Simulation summary

[PET-OMat-S (machine-learned potential)] In₄P₂AsSb [No. 25]: formation energy = -0.2 eV per atom
[LDA] Sn₃Ge₅S₄Se₄ [No. 6], 2D sheet, thickness of 2 layers: computed band gap = 0.5 eV
[r2SCAN] Ga₂ZrScGe₂ [No. 38], neutral Sc vacancy, calculated in a cell of 36 atoms: mean outward shift of the defect site's first shell of neighbours = -0.104 Å, largest shift of a host atom = 0.167 Å
[PBE0] AlIn₃N₄ [No. 12]: computed band gap = 2.5 eV
[HSE06@PBE] 2H-WTe2 [P63/mmc], sheet, 2 layers: electron affinity = 3.3 eV
[PBE] pyrite-type SiP2 [Pa-3], (001) surface, 11.4 Å film (remark: doubtful: it includes the strain energy of another functional's geometry): surface energy = 0.5 J/m²
[PET-OMat-S (machine-learned potential)] TaVO5 [P21/m], (010) surface, 7.4 Å film: surface energy = 0.5 J/m²
[r2SCAN] Al [No. 139]: density of states within about 0.4 eV of the Fermi level = 0.365 states/eV per atom
[LDA] Al₅Co₂ [No. 12], (001) face, 11.9 Å thin film: work function = 4.1 eV
[PBE] BiAuK₂ [No. 63]: formation energy = -0.4 eV per atom
[PBE] SnPb₄Se₅ [No. 139], (100) face, 8.6 Å thin film: electron affinity = 3.5 eV
[PBE] HfNbO4 [I41/amd]: lattice constant a = 5.036 Å, lattice constant c = 10.12 Å, density = 8.680 g/cm³, mean distance to the nearest neighbour = 2.176 Å, mean distance from Nb to its 8 nearest neighbours = 2.171 Å
[r2SCAN] Ge₂SeTe [No. 8]: volume = 26 Å³ per atom
[PBE] NbTaO₅ [No. 26]: volume = 18 Å³ per atom
[WC] cubic SnBaO₃, Sn-site Al, substitution level 1/8 (remark: doubtful: it includes the strain energy of another functional's geometry): substitution energy = -1.8 eV
[LDA] TiWTe₂Se₂, 2D sheet (remark: doubtful: it includes the strain energy of another functional's geometry): energy of mixing from WTiTe4 and WTiSe4 as such sheets = -15.40 meV/atom
[HSE06@PBE] AlTlF₄ [No. 140]: computed widest gap near the Fermi level = 5.508 eV, computed gap between filled and empty levels = 5.508 eV
[PBE] Al₃GaSb₄ [No. 160], (112̄0) face, 4.4 Å thin film: surface energy = 0.4 J/m²
[PBEsol] SnHfO₄ [No. 65]: lattice constant a = 6.774 Å, lattice constant b = 6.825 Å, lattice constant c = 3.195 Å, density = 8.122 g/cm³, mean distance to the nearest neighbour = 2.073 Å, shortest distance between two atoms = 2.068 Å
[HSE06] PtSnS₂Se₂ [No. 6]: computed band gap = 0.8 eV
[PBE] B20 AlPt, (001) face, 9.8 Å thin film: surface energy = 1.4 J/m²
[PBEsol] CdPbTe₂ [No. 166], (112̄0) face, 6.7 Å thin film: ionization potential = 4.6 eV
[PBE] cubic ZrBaO₃, O-site As, 4.17% As doping: mean distance from the doped site to its 2 nearest neighbours = 2.515 Å, change in volume per atom = 4.157 %
[r2SCAN] Al₆ThLu [No. 187]: bulk modulus = 84 GPa
[r2SCAN] Sn₃Ge₅Si₄ [No. 156], neutral Sn vacancy (next to 3 Ge and 1 Si), supercell size: 36 atoms, reference: pure elements: formation energy = 0.9 eV
[PBEsol] RuRh5 [C2/m]: formation energy = 0.0 eV per atom
[LDA] MoPt, (100) film, about 11 Å thick ({0001} on the underlying hexagonal axes), with Re for the outermost Mo: density of states within about 0.2 eV of the Fermi level = 0.831 states/eV per atom
[PBE] TlRbO [No. 129], (100) face, 7.6 Å thin film: ionization potential = 3.5 eV
[PET-MAD-S 1.6 (machine-learned potential)] Pb₂Ge₂Se₂STe₃ [No. 8] (remark: doubtful: it relaxed to a cell whose proportions differ from the given one's by over 8%): highest zone-centre vibration of the computed cell = 327.1 cm⁻¹
[PBE] PdTe2 [Pa-3], (001) surface, 10.0 Å film: work function = 4.5 eV
[LDA] Cr₂MnS₄ [No. 141], Mn-site Au, substitution level 1/4 (remark: doubtful: the moment doesn't fit the electron count, so bands are partly filled on this k-mesh): computed gap between filled and empty levels = 0.000 eV
[PBEsol] Sc2InAl2N5 [R-3m], neutral Al vacancy, 40-atom cell (remark: doubtful: the moment doesn't fit the electron count, so bands are partly filled on this k-mesh): net spin moment of the cell = 1.26 μB, largest spin moment on one atom = 0.130 μB